Simulation summary

Formula & Symmetry & System & Theory & Remark & Result \\
\hline
Mg2PtAg & P4/mmm, no. 123 & - & HSE06 & - & volume per atom 17.0 Å³ per atom \\
Cu2SnSb & P-6m2, no. 187 & - & TM & - & calculated electronic band gap 0.00 eV \\
Cd2Mg5O7 & R3m, no. 160 & - & PBEsol & - & c13 74.30 GPa; c33 219.8 GPa; c44 26.23 GPa; ν_VRH 0.363; polycrystalline longitudinal sound velocity 6.133 km s⁻¹; transverse sound velocity vt of the polycrystalline aggregate 2.843 km s⁻¹ \\
Ag2AuTlTiS4 & P-42m & - & vdW-DF3-opt2 & doubtful: the cell and its end members may not have kept one structure & mixing enthalpy with respect to P-43m Ag3TlTiS4 and P-43m Au3TlTiS4 0.248 meV/atom \\
In6P5N & C222, no. 21 & - & HSE06 & - & calculated electronic band gap 0.75 eV \\
ordered Mg0.25Cd0.75Se & Cm, no. 8 & - & r2SCAN & - & incompressibility 51 GPa \\
Na4SrAs2 & R-3m, no. 166 & - & PBEsol & - & incompressibility 29 GPa \\
Hf2ZrS4Se2 & Cm & - & LDA & - & volume per atom 21.8 Å³ per atom \\
InAl4As4Sb & Imm2, no. 44 & - & GW (G0W0@r2SCAN) & - & calculated lowest direct bandgap 1.818 eV \\
BaCaMo2O8 & I-4, no. 82 & - & PBEsol & - & VRH shear modulus G 27.23 GPa; Hill Young's modulus EH 72.26 GPa; Γ-point frequency of the computational cell's topmost phonon branch 891.3 1/cm; mixing enthalpy with respect to I41/a BaMoO4 and I41/a CaMoO4 30.79 meV/atom; ν_VRH 0.327; polycrystalline longitudinal sound velocity 4.738 km s⁻¹ \\
HfTe & P-6m2, no. 187 & - & r2SCAN & - & cell length a 3.751 Å; unit-cell edge length c 3.848 Å; density 10.84 g cm⁻³; mean NN distance 2.897 Å; shortest center-to-vertex distance in the Hf coordination polyhedron 2.897 Å; maximum first-shell bond length around hafnium 2.897 Å \\
Sr6AlFeO2 & Fm-3m, no. 225 & uniaxial [111] strain of -1.5% & PBEsol & - & magnetic moment 0.19 μB per atom \\
Ba2PtZn & Amm2, no. 38 & same cell size and shape as Sr2PtZn & r2SCAN & - & electrical resistivity at 300 K 60.5 micro-ohm cm \\
Mo2CuB2 & Immm, no. 71 & - & PBEsol & - & minimum optical phonon frequency ω_min at the Γ point (imaginary modes negative) 209.2 1/cm; λ 0.358; electron mean free path at room temperature 7.118 nm \\
InB2N2P & P3m1, no. 156 & - & LDA & - & volume per atom 11.8 Å³ per atom \\
TlIO3 (thallium iodate) & R3m, no. 160 & - & PBEsol & without LO-TO splitting & ω_max(Γ) 695 1/cm \\